Calculated properties

According to the study of a defect (r2SCAN, against HSE06's band edges), a H interstitial (H_i) in inverse spinel zinc orthostannate (space group Imma, orthorhombic) has a formation energy of the defect with the Fermi level at mid-gap, under growth conditions that favour it of 0.04 eV.
At the r2SCAN level, monoclinic ordered Hf1.5Zr0.5N (1 0 0) (space group C2/m, monoclinic) shows a surface formation energy of 2.31 J/m².